{"compound": "AcAgTeSe", "space_group": "R-3m", "method": "r2SCAN+rVV10 shifted to the HSE06 gap", "index of refraction at 589 nm for light polarized perpendicular to the c-axis": 3.11, "refractive index for 589 nm light polarised parallel to the c-axis": 2.91}
{"compound": "BaAgSbSe3", "space_group": "P21/m", "method": "r2SCAN+rVV10 shifted to the HSE06 gap", "n (λ = 589 nm, E at 19° to a)": 3.58, "principal index of refraction at λ = 589 nm with vibration direction 35° from c": 3.69, "n (E ∥ b, λ = 589 nm)": 4.04}
{"compound": "C23H27N3O3S", "space_group": "P1", "method": "r2SCAN+rVV10 shifted to the HSE06 gap", "n (λ = 589 nm, E at 33° to a)": 1.77, "principal index of refraction at λ = 589 nm with vibration direction 56° from c": 1.77, "refractive index at 589 nm for light polarized at 22° to b": 5.59}
{"compound": "C26H22Cl2IrN6", "space_group": "P-1", "method": "r2SCAN+rVV10 shifted to the HSE06 gap", "principal index of refraction at λ = 589 nm with vibration direction 7° from c": 1.24, "n (λ = 589 nm, E at 45° to a)": 1.75, "refractive index at 589 nm for light polarized at 37° to b": 2.50}